Simulation summary

Calculations on an intermetallic WIr5Al4(101) slab in P4/mmm, No. 123 (11.4 Å thin film) with HSE06 yield a calculated bandgap of 0.00 eV.
With HSE12s, we obtain for the lead titanium oxide PbTi2O5 in Pmmn, No. 59 a calculated direct band gap of 4.438 eV.
With PBEsol, we obtain for a (001)-cut slab of intermetallic YFe4Sn6 (~9 Å thick, indexed on the ordered crystal's axes) an E_vac − EF of 4.55 eV.
Calculations on the (10-10) surface of cadmium zinc selenide Cd2ZnSe3 in P31m, No. 157 (18.8 Å thin film) with r²SCAN yield a surface energy of 0.31 J/m².
Calculations on Ti5In4Ga in P4/mmm with MS-B86bl (remark: doubtful: it includes the strain energy of another functional's geometry) yield a ΔEf of -0.31 eV atom⁻¹.
With PBEsol, we obtain for an intermetallic Mn2PtNi9(0001) slab in P-3m1, No. 164 (12.3 Å thin film) a surface energy of 2.36 J/m².
With r²SCAN, we obtain for an anatase HfO2(110) slab (5.6 Å thin film) an ionisation energy of 6.99 eV.
Calculations on intermetallic Y3Co2Al9 in Immm, No. 71 with r²SCAN yield a near-Fermi-level density of states (DOS, window half-width ≈ 0.4 eV) of 0.390 states/eV per atom.
Calculations on an intermetallic MgSc2Sn2(100) slab in P4/mbm, No. 127 (11.1 Å thin film) with r²SCAN yield a near-Fermi-level density of states (DOS, window half-width ≈ 0.2 eV) of 0.550 states/eV per atom.
Calculations on Al substituting for Cd (site 1 of 8) in Cd4S3Se in R3m (1 in 24) with r2SCAN+rVV10 yield a calculated gap between the highest occupied and lowest unoccupied levels of 0.000 eV.
With r²SCAN, we obtain for a Li4CuNCl2(100) slab in Immm, No. 71 (3.6 Å thin film) a surface energy of 0.73 J/m².
Calculations on HfTi4C2N3 in R3m, No. 160 with r2SCAN-L yield a near-Fermi-level density of states (DOS, window half-width ≈ 0.4 eV) of 0.347 states/eV per atom.
With MS1, we obtain for Br substituting for F in a sheet of CuF3 (1 in 24) (remark: doubtful: it includes the strain energy of another functional's geometry) a substitution energy E_sub of 1.57 eV.
With rVV10, we obtain for the (100) surface of Ti2ZnSn in I4/mmm (8.0 Å film) a near-Fermi-level density of states (DOS, window half-width ≈ 0.2 eV) of 1.078 states/eV per atom.
Calculations on the (001) surface of titanium iridium germanide TiIrGe in Pnma, No. 62 (7.3 Å thin film) with PBEsol yield an E_vac − EF of 4.20 eV.
With rVV10, we obtain for the strontium lead iodide SrPb2I6 in C2/m, No. 12 a harmonic mean of the directional hole effective masses of 0.794 m_e.